Co2As2O7 in P1, neutral F interstitial, 33-atom cell, from the pure elements / r2SCAN (remark: not the ground state; doubtful: it includes the strain energy of another functional's geometry) / formation energy: -1.55 eV
Ta6CN5 in Amm2 / r2SCAN / N(E) within ~0.4 eV of E_F: 0.126 states/eV per atom / formation energy referenced to the P-62m phases of TaN and TaC: -53.68 meV/atom
ordered HfS1.5Te0.5 in C2/m / rVV10 / atomic volume: 25.0 Å^3/atom
L12 AuCu3 in Pm-3m, Lu substituting for Au, 1 in 8 / AM05 / N(E) within ~0.4 eV of E_F: 0.309 states/eV per atom
ScMo5 in Cmmm, (100) surface, 11.1 Å film / HSE06 / computed bandgap: 0.00 eV
MnGa12 in Im-3, (001) surface, 3.7 Å film / PBEsol / work function: 4.20 eV
NbV3O10 in P1 / r2SCAN (remark: doubtful) / CBM effective mass: 2.07 m_0
Co2PtRh12 in I4/m / HSE12s / magnetization M: 1.43 μB/atom
Be17Ta2 in R-3m, neutral Ta vacancy (V(Ta)), 38-atom supercell, Be-rich conditions / PBEsol / formation energy: 1.89 eV
CsKCuBrCl6 in I-4m2 / r2SCAN (remark: doubtful) / directional harmonic mean hole mass ⟨1/m_h*⟩⁻¹: 0.585 m_0
ScHfZn2 in P4/mmm / SevenNet-l3i5 (machine-learned potential) / G_H: 29.35 GPa / Hill-averaged Young's modulus: 79.89 GPa / elastic tensor component C11: 111.2 GPa / elastic tensor component C12: 90.94 GPa / elastic tensor component C13: 86.81 GPa / elastic tensor component C33: 110.6 GPa
Pt2Pd3Cu(101) surface in P4/mmm, 10.7 Å thin film / PET-OMat-S (machine-learned potential) / surface formation energy: 1.63 J/m²
Sr2Zn2Sb2O in P63/mmc, neutral antisite Sr on the Zn sublattice (Sr(Zn)), pure-element reservoirs, 42-atom supercell / LDA (remark: doubtful: it includes the strain energy of another functional's geometry) / formation energy: -0.44 eV
Zn6Se5Te in P31m / PBEsol+D3 / directional harmonic mean hole mass ⟨1/m_h*⟩⁻¹: 0.241 m_0
Cs2KIrH6 in Fm-3m / r2SCAN / lattice parameter along the a axis: 8.847 Å
ordered ZrCuGe0.5Si0.5P in P-4m2 / HISS / N(E) within ~0.4 eV of E_F: 0.101 states/eV per atom